DFT results

Within DFT-r2SCAN, PtTa6Sb in Pm-3 is found to have a nearest neighbours (Ta–Ta) of 2.58 Å, a nearest neighbours (Ta–Pt) of 2.91 Å and a nearest neighbours (Ta–Sb) of 2.93 Å.